According to effective-mass theory with HSE06 parameters and dopant level, GaAs containing 2×10¹³ Ge atoms/cm³ and strained by +0.48% has a dopant ionization energy of 27.1 meV and an rms radius r_rms of 3.55 nm.

At the HSE06+D3 level, Tl2PbSe2 (P-3m1) shows an E_f of -0.5 eV atom⁻¹.

At the VASP (HSE06 on PBE+U geometries) level, Be in 10 nm of Ga21In15N36 shows a level position in the gap, Et − E_VBM of 0.8785 eV, a log₁₀ of the SRH-limited carrier lifetime of -9.30 s and a log10 of the internal quantum efficiency (IQE) at 10 A/cm² of -2.26 %.

According to VASP (HSE06 single points, Freysoldt), three-coordinated O vacancy next to Sc and Al dopants in the HfO2 layer of a HfO2 (4 nm)/SiO2 (3.7 nm) stack has a binding energy (BE) of 2.02 eV, a memory window width of 2.63 V, a common logarithm of the retention lifetime in seconds of 6.25 and a log₁₀(t_erase/s) of -3.79.

According to r2SCAN+rVV10, the (100) orthorhombic antiperovskite Ca3PN surface has a surface energy of 1.0 J m-2.

According to r2SCAN+rVV10, the (001) surface of KMgP (P4/nmm) has a surface energy of 0.2 J m-2.

According to r2SCAN+rVV10, VO5N (P21/m) has a mass per unit volume of 2.55 g/cm3, an E_hull (compound itself excluded from the hull) of 19 meV per atom and a cohesive energy of 4.78 eV atom⁻¹.

At the VASP (LDA) level, Tl displaced from its lattice site in InSb at +1% strain shows an activation energy for return of 0.560 eV and a defect-pair relaxation volume of -18.6 Å3.